Calculated properties

phonons alone in r2SCAN, at 300 K run on TiWRe2 (space group Fm-3m) finished: r2SCAN electron mean free path at 300 K = 25.1 nm
r²SCAN run on cubic Na3SbSe4 finished: highest piezoelectric coupling k² for thickness-longitudinal vibration = 22.5 %, highest longitudinal piezoelectric stress constant = 0.98 C m⁻²